First-principles data

- Bi2Sb2Se3Te3, neutral Te_Se (next to 3 Bi and 3 Sb) in a sheet, 20-atom supercell, elemental reference states: revTPSS (remark: doubtful: it includes the strain energy of another functional's geometry) formation energy E_f 0.34 eV
- ordered MgS0.75Te0.25 (space group Pm): DFT (PBEsol) bulk modulus B 50 GPa
- ZnNi3Fe2 (space group Pmmm), neutral Fe_Ni (next to 4 Fe, 4 Ni and 4 Zn), 36 atoms per supercell: DFT (PBEsol) average outward relaxation of the first-neighbor shell around the defect 0.007 angstrom, largest displacement magnitude among host-lattice atoms 0.026 angstrom
- Hf3Si3N8 (space group Imm2): DFT-LDA average electron effective mass 0.73 m_e
- AlGa2BN2P2 (space group Pm): SCAN (remark: doubtful: it includes the strain energy of another functional's geometry) E_f -0.43 eV atom⁻¹
- BiSb3Se2Te4 (space group Cm): MACE-MPA-0+D3(BJ) (machine-learned potential) arithmetic mean of the Voigt and Reuss shear moduli 17.82 GPa, VRH-averaged elastic modulus E 45.47 GPa, isotropic Poisson ratio (VRH) 0.276
- Mg4CoO5 (space group R-3m), N substituting for O (site 1 of 3), 6.67% N: DFT (PBEsol) a-axis lattice constant 2.969 angstrom, cell parameter along the c axis 36.49 angstrom, average bond length at the dopant site (6 nearest neighbors) 2.035 angstrom, change in average atomic volume 0.343 %
- ordered NbS1.5Se0.5 (space group P3m1), neutral V_Nb (next to 3 S and 3 Se), 24-atom supercell, elemental reference states: PBE+D3(BJ) formation energy E_f 4.51 eV
- (11-20)-oriented TiMgB4 surface (space group P6/mmm), 4.5 Å thin film: PET-MAD-S 1.6 (machine-learned potential) surface energy 3.24 J/m2
- tetragonal WSi2 (space group I4/mmm), (100) surface, 6.5 Å film: DFT (PBE) DOS near EF (about ±0.2 eV) 0.709 states/eV per atom
- Zr3CN2 (space group P-3m1): PET-OMat-S (machine-learned potential) atomic volume 12.5 Å³ per atom
- MoSeTe (space group P-3m1), ultrathin sheet, 1-layer-thick film: PBE+D3(BJ) (remark: doubtful) average electron effective mass 0.61 m_e